Calculated properties

## InGa<sub>5</sub>P<sub>4</sub>As<sub>2</sub> [Cm, #8], neutral Ga vacancy defect (Vac<sub>Ga</sub>) (site 3 of 5), simulation box of 36 atoms
DFT (PBEsol) results
remark: doubtful
M<sub>tot</sub> per cell: 0.185 μ_B
maximum site-projected spin moment: 0.028 μ_B

## BaLaTe<sub>2</sub> [P6<sub>3</sub>/mmc, #194], neutral La vacancy defect (Vac<sub>La</sub>), 32-atom supercell, elemental reference states
vdW-DF2 results
remark: doubtful: it includes the strain energy of another functional's geometry
defect formation enthalpy ΔH<sub>f</sub>: 1.0 eV

## BiFeAl2O6 [R3], neutral O vacancy (3-fold site), 40-atom cell, from the pure elements
DFT (r2SCAN) results
remark: not the ground state; doubtful: a label or description may not fit the structure that was computed
defect formation enthalpy ΔH<sub>f</sub>: 3.7 eV

## Mg<sub>2</sub>PdGa<sub>8</sub> [P4/mmm, #123], neutral Ga vacancy defect (Vac<sub>Ga</sub>) (site 2 of 3), simulation box of 33 atoms
DFT (PBEsol) results
mean density of states in a window of roughly ±0.4 eV centred on E<sub>F</sub>: 0.363 states/eV per atom